Calculated properties

When RuSeF (P3m1) is calculated with r2SCAN meta-GGA (remark: doubtful: it includes the strain energy of another functional's geometry), the formation energy from the elements is -0.9 eV/atom. When ordered NaSn$_{0.5}$Ge$_{0.5}$Br$_3$ (R3, rhombohedral) is calculated with DFT-LDA, the calculated energy band gap is 1.7 eV. When Ni$_2$ReCa$_2$ (C2/m, monoclinic) is calculated with r2SCAN meta-GGA, the volume is 19 Å3/atom. We ran GAM on chalcopyrite SnZnSb$_2$ (+1.5% biaxial strain parallel to (110)) (remark: without LO-TO splitting) and found that its highest phonon wavenumber at q = 0 (without LO–TO splitting) is 164 cm-1.